1. single Cs atom on free-standing monolayer 1H-WSe2 with a V_WSe6 vacancy complex (one W and its six Se neighbours missing), where the adatom comes to rest: r2SCAN+rVV10 Bader charge on the Cs atom 0.84 e, Hirshfeld atomic spin moment, Cs 0.00 Bohr magnetons, net magnetic moment (spin) 1 Bohr magnetons, shortest Cs–Se interatomic distance 3.57 Å